Computed values

* GaN(0001) with 75% of a monolayer of Cl, counted per top Ga atom, one impact of a neutral 25 eV Ar atom, normal incidence, aim point 0.1 Å from the highest-lying Ga, line–atom distances 1.78 Å (Cl, 1.8 Å above top) and 1.85 Å (Cl, 1.8 Å above top), 0 K slab: PBEsol on r²SCAN geometries (remark: not checked against measurements; one trajectory, not a mean) energy of the relaxed post-impact slab and all outgoing species at rest, relative to the initial slab plus the isolated projectile 3.65 eV
* bare Si(100), with buckled dimers (p(2×2)), one impact of a neutral 50 eV Kr atom, incident along the normal, aimed at a point 0.1 Å from the highest Si atom, on a line that passes 0.10 Å from Si at the top and 1.82 Å from Si 1.4 Å below the top, slab at 0 K: PBEsol on r²SCAN geometries (remark: not checked against measurements; the slab is thin for this impact; not converged with the k-mesh; one trajectory, not a mean) irreversible energy change: relaxed slab with the Kr and all ejecta at rest, over the untouched slab and the free projectile 10.03 eV
* amorphous SiO2 surface with a free OH density of 1.4 nm⁻², one impact of a neutral 5 eV Cl atom, 0 K slab, normal-incidence trajectory whose line lies 0.34 Å from O 0.6 Å under the top and 1.46 Å from Si 1.2 Å under the top: r2SCAN meta-GGA (remark: not checked against measurements; one trajectory, not a mean; a learned potential made the glass) irreversible energy change: relaxed slab with the Cl and all ejecta at rest, over the untouched slab and the free projectile -0.65 eV
* Cl:Si0.5Ge0.5(100)-2×1 with one terminal Cl on each of the two atoms of every dimer, one impact of a neutral 15 eV Ar atom, vertical incidence, aimed 0.1 Å from the highest Si, line passing 0.64 Å from an Cl at z = +1.9 Å and 0.10 Å from an Si at z = 0 (z up from the top), slab 0 K: RPBE on r²SCAN geometries (remark: not checked against measurements; a longer run might end differently; one trajectory, not a mean) energy of the relaxed post-impact slab and all outgoing species at rest, relative to the initial slab plus the isolated projectile 3.44 eV